First-principles data

Crystal & System & Theory & Remark & ¹¹⁵In quadrupolar coupling constant C_Q [MHz] \\
\hline
non-crystalline In-Ga oxide of metal composition In:Ga = 1:2 & In atom (bonded to 5 O and 1 H; to 7 O without the defect; 2.25 Å from the defect) at interstitial H (charge -1; as H on metal; nearest metals In at 1.7 Å, In at 2.3 Å, Ga at 3.0 Å, In at 3.1 Å and Ga at 3.1 Å) & HSE06 on r2SCAN geometries & such values missed their lab check, which had only other elements; a learned potential made the glass; usually not the lowest form at this charge & -270 \\